Formula	System	Method	Remark	Result
a free-standing (111) film of 5 cation layers cut from monoclinic (P21/c) ZrO2	with 4 × (O added as a peroxide) on each face per 49 Å² cell	r²SCAN+rVV10	not checked against measurements	γ_surf (mean of both faces, relative to the crystal and free O2 at 0 K) 2.09 J m-2; relative energy ΔE taking the bulk m-phase (P21/c) and isolated O2 at 0 K as zero 645.8 meV per cation; ΔE_rxn for bare film + O2 → surface peroxide, per O added (negative if exothermic) 0.409 eV; unsigned vacuum potential jump ΔV_vac between opposite faces 0.00 eV; IE shift vs. bare film (from bulk Ev, avg. of both faces) 1.20 eV
t-HfO2 (100) slab in vacuum (P42/nmc, 8 cation layers)	planes indexed in a 3.6 Å × 3.6 Å × 5.2 Å cell, 3 O → 2 N exchanges at a coverage of 1 per 37 Å² cell on each face	HSE06 on r²SCAN+rVV10 geometries	not checked against measurements; it may have no barrier to the lower form; only metastable	γ_surf (mean of both faces, relative to the crystal and free NH3 and H2O at 0 K) 3.21 J m-2; energy with respect to the bulk monoclinic (P21/c) phase and isolated NH3 and H2O molecules at 0 K 1075.3 meV per cation; unsigned vacuum potential jump ΔV_vac between opposite faces 0.00 eV
a free-standing (110) film of 6 cation layers cut from tetragonal (P42/nmc) Hf0.5Zr0.5O2	indexed on a 3.6 × 3.6 × 5.2 Å cell, Hf and Zr in alternate planes, 1×2 cell, bare, held to its symmetry	HSE06 on r²SCAN+rVV10 geometries	not checked against measurements; keeps its phase only while its symmetry is held	γ_surf (mean of both faces) 1.69 J m-2; energy with respect to the bulk monoclinic (P21/c) phase 585.8 meV per cation; unsigned vacuum potential jump ΔV_vac between opposite faces 0.00 eV